Formula  Symmetry  Case  Theory  Phonon frequency at which cumulative κ_lat reaches 50% of the total [cm-1]  Phonon frequency at which cumulative κ_lat reaches 90% of the total [cm-1]
BaAgSb  P63/mmc  at 300 K  r2SCAN+rVV10  43  79
ordoñezite (ZnSb2O6)  -  temp. 600 K  r2SCAN  82  208
F4 Mn1  #14  temp. 300 K  r2SCAN+U+rVV10  50  261
Cu2InGaO4  P-3m1  at 300 K  r2SCAN  62  178
Ge1 In1 Ir1 O6  #163  temp. 300 K  r2SCAN  68  136
BaTeF  C2/m  at 300 K  r2SCAN+rVV10  41  91
Hf1 Te3  #11  temp. 300 K  r2SCAN+rVV10  40  93
Ba3 S6 Sc1 Y1  #167  temp. 300 K  r2SCAN+rVV10  40  173
O2 Sr1 Zn1  #62  temp. 300 K  r2SCAN  67  186
r-BN  -  temp. 600 K  r2SCAN+rVV10  587  852
GaCr3VTe8  R3m  at 600 K  r2SCAN+rVV10  31  74
MgNiPt2O6  Cmmm  at 600 K  r2SCAN+U  73  217
AgSe2O5  C2/c  at 300 K  r2SCAN+rVV10  38  194
Al1 Mn1 Si1  #62  temp. 600 K  r2SCAN  162  325
Pr2 S5 Sn1  #55  temp. 600 K  r2SCAN  66  157
SrFe2(P2O7)2  P-1  at 300 K  r2SCAN+U  78  253
AuSbO3  C2/m  at 600 K  r2SCAN  50  185
C1 O7 Si1 Y2  #2  temp. 300 K  r2SCAN  70  197
Ag1 Cu1 In2 Se2 Te2  #5  temp. 300 K  r2SCAN+rVV10  22  68
greenockite (CdS)  -  temp. 300 K  r2SCAN+rVV10  40  78
Cd1 P1 Sb1 Sn1  #9  temp. 300 K  r2SCAN+rVV10  27  70
IrF3  Fd-3m  at 300 K  r2SCAN  45  185
Ag1 F4 Pd1  #12  temp. 300 K  r2SCAN  50  202
Cr1 Fe1 Ir1 O6  #163  temp. 300 K  r2SCAN+U  74  186
Cu2MnSiTe4  I-42m  at 600 K  r2SCAN+rVV10  30  74
Ba1 Ca2 O9 Si3  #2  temp. 300 K  r2SCAN  52  179
NbNiIn  F-43m  at 600 K  r2SCAN  79  173
Au1 O4 P1  #15  temp. 600 K  r2SCAN  47  147
alpha-Mn2GeO4  -  temp. 300 K  r2SCAN+U  58  149
Fe1 O7 P2 Pb1  #14  temp. 300 K  r2SCAN+U  40  210
Al3 B4 Eu1 O12  #5  temp. 300 K  r2SCAN  145  342
Ba3 S6 Tl1 U1  #167  temp. 300 K  r2SCAN+rVV10  28  113